Calculated properties

| formula | case | functional | remark | core-level Ti 2p3/2 binding-energy shift (relative to the substrate's own line) [eV] |
|---|---|---|---|---|
| (111)-oriented TiN with O on every N site of the next growth layer and H attached to one of every three such O atoms | surface Ti atom (bonded to 3 O, and to O of the adsorbate; 0.7 Å above the adsorbate-free surface's top heavy atom) beside reacted N2O (split into N2 (with no bond to the surface) and O (on Ti)), coverage 1.08 per nm² | PBEsol ΔSCF on r2SCAN+rVV10 geometries | its lab check passed, but had no case like this; an idealized termination; other products may be lower | 0.61 |